At the PBEsol+D3 level, AuCs2H5 (I4mm, No. 107) shows an electron effective mass of 0.70 m_0. According to DFT (r2SCAN), WBaS4 (I4_1/a, No. 88) has an electron effective mass of 1.08 m_0. According to rSCAN, PdKRbBr4 (Pmmm, No. 47) has an electron effective mass of 0.87 m_0. At the vdW-DF3-opt2 level, Au2Ca2SeTeF2 (P4mm, No. 99) (remark: doubtful: the gap is so narrow that the bands may be inverted) shows an electron effective mass of 0.17 m_0. At the DFT (r2SCAN) level, CsRbCd2P2 (P4mm) shows an electron effective mass of 0.26 m_0. According to MS2, Ag2SrSe2 (I4/mmm, No. 139) has an electron effective mass of 0.13 m_0. At the rVV10 level, BiCdSbF8 (Cm, No. 8) shows an electron effective mass of 1.25 m_0. According to DFT (LDA), ordered In0.25Ga0.25Al0.5P0.5Sb0.5 (P2, No. 3) has an electron effective mass of 0.11 m_0.